DFT results

Formula; Space group; Case; Method; Remark; Result
clean anatase TiO₂(101); -; "S atom (bonded to H and C, and to Ti of the surface; donating an H bond to O) of intact adsorbed BuSH, areal coverage of 0.86 per square nanometer"; r2SCAN on r2SCAN+rVV10 geometries; -; "Bader atomic charge q(S) in the electronic ground state -0.04 e; Bader charge on S in the core-hole state, including the charge of the hole -0.08 e; extra electrons in the adsorbate's Bader volumes with the core hole relative to the ground state (overestimate of charge transfer) 0.18"
clean silicon (111) surface with a 2×2 array of adatoms; -; "reaction In(CH3)3(g) → In(CH3)2* + CH3* (dissociative adsorption; In(CH3)2 goes to the Si rest atom and CH3 to the Si adatom) at an adatom and the nearest rest atom (bare Si and bare Si), slab model with a 1.54 nm² lateral cell"; transition-state theory on HSE06-D3(BJ)//r2SCAN+rVV10; r2SCAN+rVV10 missed its lab check on barriers; "common logarithm of the rate constant in s⁻¹ for the adsorbed reactant to cross the barrier at 400 °C 12.1; common logarithm of the rate constant in s⁻¹ for the adsorbed reactant to cross the barrier at 600 °C 12.2; common logarithm of the rate constant in s⁻¹ for the adsorbed reactant to cross the barrier at 800 °C 12.2; common logarithm of the rate constant in s⁻¹ for the adsorbed reactant to cross the barrier at 1000 °C 12.3"
the aqueous cleavage of the Si-O bond of SiF3-OSiF3 (a cluster model of SiO2) by H3PO4; -; 3 further explicit waters, etchant at 1 mol/L, associative path; ωB97M-V/SMD//B3LYP-D4; this method missed its lab check; relative electronic energy of the product complex (separated reactants set to zero) -54.5 kJ/mol
amorphous InGaZnO_x (In/Ga/Zn molar ratio 1/1/4); -; "O atom (bonded to 1 Ga and 2 Zn; to 1 In, 1 Ga and 2 Zn without the defect; 3.46 Å from the defect) at an O vacancy (charge +2; the missing O was bonded to 1 In, 1 Ga and 2 Zn; nearest metals Zn at 2.1 Å, Zn at 2.3 Å, Ga at 2.3 Å, In at 2.6 Å and Ga at 2.9 Å)"; r²SCAN; "such values missed their lab check; a learned potential made the glass"; "oxygen-17 quadrupolar coupling C_Q 2.20 MHz; quadrupolar asymmetry parameter ηQ 0.72"
amorphous ternary oxide containing indium and zinc in a mole ratio of 2 to 1; -; "In atom (with a share of the trapped electrons; neighbours O at 2.19, 2.20, 2.21 and 2.21 Å; nearest metal Zn at 2.62 Å; 3.95 Å from the defect) at interstitial H (charge -1; as a hydroxyl; nearest metals Zn at 2.5 Å, In at 2.6 Å, In at 2.6 Å, Zn at 2.7 Å and In at 2.9 Å)"; r2SCAN ΔSCF; "not checked against measurements; a learned potential made the glass; it may ionize in a larger cell; metals trap two of the electrons, and in HSE06 such forms are almost never as stable as charge +1; includes a lasting rearrangement of the glass; without the cell's charged background, about 0.2 eV higher per unit of positive charge"; In 3d BE shift vs. mean In BE of the defect-free film -0.44 eV
Ge(100)-(2×1), with one H on each dimer atom; -; "etch step (*Ge)2GeF2 + F(g) → (*Ge)GeF3 + *Ge• (F• breaking the Ge-Ge back bond; once the site has reacted with 1 HF), 1.28 nm² cell"; r2SCAN+rVV10; "its electronic state is in doubt; the saddle covers only part of the step; the saddle may be that of another motion"; "zero-point energy correction to the activation barrier, measured from the initial state of the path -0.01 eV; difference in zero-point vibrational energy between the transition state and the separated reactants 0.03 eV"
Al(111) clean surface; -; reaction WCl5 → WCl4* + Cl* (dissociative adsorption), slab model with a 1.10 nm² lateral cell; r2SCAN+rVV10; -; "ZPE shift of the forward reaction barrier, from the adsorbed state -0.01 eV; change in the transition-state energy on including ZPE, versus separated reactants 0.01 eV; ZPE correction to the adsorption energy of the unreacted adsorbed state 0.02 eV; change in zero-point energy from the separated reactants to the product 0.01 eV"
substitutional Mn on an Si site at the coincidence interface between tetragonal MoSi₂(110) and Si-terminated cubic 3C-SiC(111); -; preferred site, area per solute 0.71 nm², surface cell ratio 4:9, relative rotation 0.1°, residual SiC strain -2% / -2.3%; r²SCAN; an idealized interface, with no sites tried inside the SiC; "d_min(Mn-Si) at the Mn solute 2.57 Å; d_min(Mn-C) at the Mn solute 2.60 Å; d_min(Mn-Mo) at the Mn solute 2.66 Å; net Bader charge of the Mn solute 0.59 e; Hirshfeld magnetic moment of the manganese solute 3.34 μB; Mn solute Voronoi volume 14.2 Å^3"
AlN; F4̄3m, No. 216; under uniaxial tension along [111], all other stress components relaxed; r²SCAN; -; "strain perpendicular to both the pulling direction and [11̄0] at 1% axial extension -0.1 %; strain perpendicular to both the pulling direction and [11̄0] at 2.5% axial extension -0.3 %; strain perpendicular to both the pulling direction and [11̄0] at 5% axial extension -0.6 %; strain perpendicular to both the pulling direction and [11̄0] at 7.5% axial extension -0.7 %; strain perpendicular to both the pulling direction and [11̄0] at 10% axial extension -0.9 %; strain perpendicular to both the pulling direction and [11̄0] at 12.5% axial extension -0.9 %"
a single Cu adatom at a B step (with a triangular microfacet) of Mg(0001); -; -; transition-state theory on PBEsol with r2SCAN+rVV10's prefactor; "the same calculation in r2SCAN+rVV10 missed its lab check on barriers; the adatom is metastable, as it's lower once it enters or rearranges the surface"; "hop-over (roll-over) step-descent rate per path at 25 °C 850000 s⁻¹; hop-over (roll-over) step-descent rate per path at 100 °C 1.7e+07 s⁻¹; hop-over (roll-over) step-descent rate per path at 250 °C 5.2e+08 s⁻¹; hop-over (roll-over) step-descent rate per path at 400 °C 3.4e+09 s⁻¹"
amorphous InGaZnO_x (In/Ga/Zn molar ratio 2/3/1); -; "Ga atom (neighbours O at 1.82, 1.83, 1.84 and 1.88 Å; nearest metal Ga at 3.04 Å; 2.37 Å from the defect) at interstitial H (charge +1; as a hydroxyl; nearest metals Ga at 2.4 Å, In at 2.5 Å, Ga at 2.5 Å, Ga at 2.8 Å and Ga at 3.0 Å)"; r2SCAN ΔSCF; "not checked against measurements; a learned potential made the glass; includes a lasting rearrangement of the glass; without the cell's charged background, about 0.2 eV higher per unit of positive charge"; Ga 2p BE shift vs. mean Ga BE of the defect-free film 0.19 eV
MoP; P6̄m2, No. 187; WC-type, (0001)[21̄1̄0] shear, other stress components relaxed; RPBE; -; "shear force per unit deformed area at 1.4% shear strain 2.25 GPa; shear force per unit deformed area at 3.5% shear strain 5.56 GPa; shear force per unit deformed area at 7% shear strain 10.8 GPa; shear force per unit deformed area at 10.5% shear strain 15.4 GPa; shear force per unit deformed area at 14% shear strain 19.1 GPa; shear force per unit deformed area at 17.5% shear strain 22.0 GPa"
amorphous Si₃N₄ with F and NH surface densities of 4.3 and 4.3 nm⁻², respectively; -; "etch step (*N)SiF3 + HF(g) + H2O(g) → *NH + H2O(g) + SiF4(g) (HF breaking the last Si-N back bond, with H2O as the proton's relay; once the site has reacted with 2 HF), reacting Si initially has nearest neighbors F at 1.57, 1.57 and 1.58 Å and N at 1.68 Å and loses its bond to the one at 1.68 Å, 1.16 nm² cell"; RPBE//r2SCAN+rVV10; "not checked against measurements; its edge-sharing tetrahedra may be unusually reactive; one patch of a glass that a learned potential made; one site of one small amorphous model; the reference surface relaxed to a lower form; the surface is metastable, as it has a lower form"; "reaction energy from separated reactants to separated products -0.76 eV; energy of reaction from infinitely separated reactants to surface-bound products prior to desorption -0.80 eV; energy to remove the two co-adsorbed product molecules to the gas phase 0.04 eV"
amorphous Ga-Zn oxide (Ga:Zn = 1:1); -; "O atom (bonded to 2 Ga and 1 Zn; 2.53 Å from the defect) at an O vacancy with one H 2.4 Å away (charge -1; as H on metal; the missing O was bonded to 1 Ga and 2 Zn; the metals nearest to the vacant site are Ga at 1.4 Å, Zn at 1.6 Å, Zn at 1.7 Å, Ga at 3.3 Å and Ga at 3.4 Å)"; r²SCAN; "not checked against measurements; a learned potential made the glass; metals trap two of the electrons; without the cell's charged background, about 0.2 eV higher per unit of positive charge; with the core hole its sign may differ"; "O 1s BE shift (initial state only) vs. mean O BE of the defect-free film -0.65 eV; initial-state oxygen 1s core-electron binding energy minus that of the same atom without the defect -0.30 eV"
clean Cu(111) surface; -; one impact of a neutral 50 eV Ar atom, incidence angle 75° from the surface normal, impact parameters 1.68 and 0.98 Å to two top-layer Cu atoms, slab at 0 K, at peak force on the projectile; r²SCAN; "not checked against measurements; one trajectory, not a mean"; system potential energy measured from that of the unperturbed target and the free projectile 4.25 eV
gas-phase reaction HfCl₄ + HBr → HfBrCl₃ + HCl; -; -; PBE0-D3(BJ)//ωB97X-D3(BJ); the same calculation in ωB97M-V missed its lab check on activation energies; activation enthalpy at 298 K relative to the separated reactants on the singlet surface 10.9 kJ/mol
amorphous Ga-Zn oxide (Ga:Zn = 1:2); -; "O atom (bonded to 2 Ga and 2 Zn; 3.23 Å from the defect) at interstitial H (charge -1; as a hydroxyl; nearest metals Zn at 2.4 Å, Zn at 2.4 Å, Zn at 2.4 Å, Zn at 2.7 Å and Ga at 2.9 Å)"; r²SCAN; "such values missed their lab check; a learned potential made the glass; it may ionize in a larger cell; metals trap two of the electrons, and in HSE06 such forms are almost never as stable as charge +1; includes a lasting rearrangement of the glass; the sign means little, as η is near 1"; "oxygen-17 quadrupolar coupling C_Q -2.09 MHz; quadrupolar asymmetry parameter ηQ 0.97"
O-covered Mo(110) (2×1, 0.5 ML, threefold hollows); -; gain peak (mostly the symmetric N-H stretch of NH2 bonded to Mo and N) in the infrared difference spectrum (after less before, reacting groups only, field normal to the surface, 20 cm-1 line width) of the step N2H4 → NHNH2* + H* (N2H4 dissociates at a bond to H), computational cell 1.1 nm² in area; r2SCAN+rVV10; "not checked against measurements; the product may have lower forms"; IR intensity gain per cell, expressed as a single line of equal peak height 1.5 km/mol
alpha-Al₂O₃; -; complex formed by Si replacing Al and Mg replacing Al (Si_Al–Mg_Al), lowest-energy structure taken separately for each charge; DD-r2SCAN; "the pair may not be bound; not checked against measurements"; "relaxation volume of the defect with charge -2, electron chemical potential at the VBM 13.6 Å^3; relaxation volume at charge -2, Fermi level at the bottom of the conduction band -2.5 Å^3; rate of change of the formation energy with equibiaxial tensile strain in (001), charge -2, Fermi level at the top of the valence band -604 meV/%; strain derivative of the defect formation energy for uniaxial stress along [100] (tensile strain positive), charge state -2, EF at the VBM, minimum over defect orientations -231 meV/%; upper limit over orientations of the formation energy vs. tensile strain slope, uniaxial stress along [100], charge -2, Fermi energy at the valence band edge -202 meV/%"
bare, unpassivated (001) surface of the C54 polymorph of TiSi₂; -; Si atom (bonded to 2 Si and 2 Ti of the surface) of reacted SiCl2 (split into Si (on Si and Ti) and 2 × Cl (on Ti)), areal coverage of 0.64 per square nanometer; r2SCAN ΔSCF on r2SCAN+rVV10 geometries; "its lab check passed, but had no case like this; the thin slab distorts; the surface is metastable, as it has a lower form; other products may be lower"; "EB(Si 2p3/2) (EF = 0, calibrated to one experimental line) 98.22 eV; Si 2p3/2 binding energy shift relative to the substrate peak -0.75 eV; initial-state component of the Si 2p3/2 binding energy shift with respect to the substrate line -0.72 eV; final-state (screening) contribution to the Si 2p3/2 binding energy shift from the substrate line -0.03 eV"
amorphous ternary oxide containing indium and gallium in a mole ratio of 1 to 1; -; "O atom (bonded to 3 Ga; 2.92 Å from the defect) at an O vacancy holding one H (charge -1; as H on metal; the missing O was bonded to 1 In and 2 Ga; nearest metals Ga at 1.7 Å, In at 2.0 Å, Ga at 3.0 Å, Ga at 3.5 Å and Ga at 3.5 Å)"; r²SCAN; "not checked against measurements; a learned potential made the glass; it may ionize in a larger cell; metals trap two of the electrons, and in HSE06 such forms are almost never as stable as charge +1; includes a lasting rearrangement of the glass; without the cell's charged background, about 0.2 eV higher per unit of positive charge; with the core hole its sign may differ"; "O 1s BE shift (initial state only) vs. mean O BE of the defect-free film 0.33 eV; initial-state oxygen 1s core-electron binding energy minus that of the same atom without the defect 0.32 eV"
reduced-density amorphous InGaZnO₄ (ρ = 5.24 g cm⁻³); -; "Zn atom (with a share of the trapped electrons; neighbours O at 1.94, 1.97 and 2.12 Å; nearest metal Ga at 2.47 Å; 1.73 Å from the defect) at an O vacancy holding one H (charge -1; as H on metal; the missing O was bonded to 1 In, 1 Ga and 1 Zn; nearest metals Ga at 1.5 Å, Zn at 1.7 Å, In at 2.3 Å, Zn at 3.0 Å and Zn at 3.3 Å)"; r²SCAN; "not checked against measurements; a learned potential made the glass; it may ionize in a larger cell; metals trap two of the electrons, and in HSE06 such forms are almost never as stable as charge +1; without the cell's charged background, about 0.2 eV higher per unit of positive charge; with the core hole its sign may differ"; "Zn 1s BE shift (initial state only) vs. mean Zn BE of the defect-free film 0.24 eV; initial-state zinc 1s core-electron binding energy minus that of the same atom without the defect 0.55 eV"
[Zr(C₂O₄)₂(OH)(H₂O)₃]⁻ dissolved in water; -; "dodecahedral, singlet, ligand bound by 4 carboxyl O; ligand, in any protonation state: oxalate"; B3LYP-D4/C-PCM with no outer waters; -; "O–H bond length for the most positively charged H 0.971 Å; zero point energy EZP 367.0 kJ/mol; coordination number of the Zr center 8"
six-coordinate site of α-AlF₃(011̄2); -; reaction Al* + pyridine(g) → Al(py)* (py = pyridine) at a top Al atom (originally bonded to 6 F), periodic surface cell, 1.92 nm² in area; RPBE//r2SCAN+rVV10; "not checked against measurements; a state may be metastable"; reaction energy for uptake of the ligand -0.84 eV